AuSn2SiAs3 (space group Pc) / r²SCAN+rVV10 / net magnetic moment 0.00 μB per atom